Computed values

crystal & space group & system & method & result \\
\hline
GaAl$_{2}$AsSb$_{2}$ & No. 156 & ε$_{biax}$ = -0.75% in the (0001) plane & SevenNet-0 (machine-learned potential) & lowest zone-center optical phonon frequency (negative if imaginary) 45.42 1/cm \\
Fe2PtNi & Pmmm & - & LDA & net spin moment 1.58 μB per atom \\